* GaAlBAs3 [P3m1, trigonal]: SevenNet-0 (machine-learned potential) K0 72 GPa
* Rb2SrCd2S4 [C2/m, monoclinic], (001) in-plane biaxial strain of -1%: r2SCAN (remark: without LO-TO splitting) ω_max(Γ) 299 1/cm
* WCu4Al [Cmmm, orthorhombic]: MACE-MPA-0 (machine-learned potential) K0 151 GPa
* NbNi6Ge [P-6m2, hexagonal]: LDA formation energy -0.26 eV/atom